DFT results

| Formula | Space group | Theory | Electronic density of states at the Fermi level N(E$_{F}$) [per eV per atom] |
|---|---|---|---|
| V2Pd3Pt4 | C2/m | DFT-r2SCAN | 0.85 |
| RhSn4 | I41/acd | DFT-r2SCAN | 0.35 |
| LaMgAl$_{4}$ | P6/mmm | DFT-r2SCAN | 0.39 |
| SrIrAl | Pbcm | DFT-r2SCAN | 0.38 |
| Ta$_{8}$Al$_{7}$ | P4$_{2}$/mnm | DFT-r2SCAN | 0.57 |
| RuGe$_{2}$ | C2/m | DFT-r2SCAN | 0.16 |
| WMo3Te2Se4S2 | P3m1 | r²SCAN+rVV10 | 0.062 |
| TmCd$_{2}$ | P6/mmm | DFT-r2SCAN | 0.61 |
| FeTa$_{2}$Se$_{4}$ | C2/m | DFT-r2SCAN | 0.27 |
| Tb$_{4}$CoCd | F-43m | DFT-r2SCAN | 0.67 |
| La4As2TeSe | P2/m | r²SCAN+rVV10 | 0.41 |
| Ta$_{2}$MoPd | P4/mmm | DFT-r2SCAN | 0.80 |
| CaCu3V4O12 | R-3 | r²SCAN+U | 0.056 |
| La$_{3}$ZnN | R-3c | r²SCAN+rVV10 | 0.27 |
| Hf$_{3}$Ru$_{2}$Cu | P4/mmm | DFT-r2SCAN | 0.48 |
| IrInGe | P4/nmm | DFT-r2SCAN | 0.44 |
| Sr2GaBi5 | I4mm | r²SCAN+rVV10 | 0.52 |
| CaLa$_{3}$In$_{12}$ | P4/mmm | DFT-r2SCAN | 0.58 |
| CrPd$_{5}$Au$_{2}$ | I4/mmm | DFT-r2SCAN | 0.86 |
| MgZr$_{2}$TiC | P4/mmm | DFT-r2SCAN | 0.29 |
| Sc$_{4}$RhPt$_{5}$ | C2/m | DFT-r2SCAN | 0.38 |
| Ba$_{2}$AuIn$_{5}$ | Cmcm | DFT-r2SCAN | 0.37 |
| BaAuSb$_{3}$ | P2$_{1}$/m | r²SCAN+rVV10 | 0.36 |
| RhPtGa | Pnma | DFT-r2SCAN | 0.51 |